Computed values

Q: What does hybrid DFT (HSE06) give for the (001) surface plane of CrIr₃ (space group Pmmn) (9.3 Å slab)?
A: The density of states within about 0.2 eV of the Fermi energy is 0.808 states/eV per atom.